Simulation summary

- Zr8In2C3N3 in P-3m1: vdW-DF-cx density of states N(E) averaged over approximately E_F ± 0.4 eV 0.272 states/eV per atom
- Pt4GaSn in P4/mmm, Zn substituting for Ga, 1 in 4: HSE03 density of states N(E) averaged over approximately E_F ± 0.4 eV 0.295 states/eV per atom